{"formula": "K4Sr4AsPBi2", "sg": "I4mm", "xc": "MACE-MPA-0+D3(BJ) (machine-learned potential)", "volume [Å³ per atom]": 38}
{"formula": "Rb₂KTlI₄", "sg": "P2/m", "case": "+2.4% strain applied along the [100] axis", "xc": "PET-MAD-S 1.6 (machine-learned potential)", "volume [Å³ per atom]": 48}